Computed values

vdW-DF-cx predicts that Ge2Se3 in R-3m has a mass per unit volume of 5.84 g/cm³, an energy above the lowest-energy combination of other phases of 2 meV per atom and an electronic DOS g(EF) of 0.45 per eV per atom.
OFR2 predicts that B2 CoTi in Pm-3m, no. 221 has a mass per unit volume of 6.67 g/cm³ and an electronic DOS g(EF) of 0.66 per eV per atom.
r²SCAN predicts that Al2Tb3Li in P-3m1, no. 164 has a mass per unit volume of 6.18 g/cm³, an energy above the lowest-energy combination of other phases of 8 meV per atom and an electronic DOS g(EF) of 0.62 per eV per atom.
r²SCAN gives CuY2KSe4 in Cmcm, no. 63 a mass per unit volume of 4.83 g/cm³, an energy above the lowest-energy combination of other phases of -14 meV per atom and an atomisation energy per atom of 4.66 eV atom⁻¹.